RPBE run on Co→Rh substitution (Co in place of Rh) at the Σ3 (111)[1-10] symmetric tilt GB in CsCl-structure RhAl, one solute atom per 0.61 nm² (remark: not checked against measurements) finished: impurity segregation energy at the most favourable site with respect to a substitutional lattice site in bulk RhAl (negative = exothermic) = 0.09 eV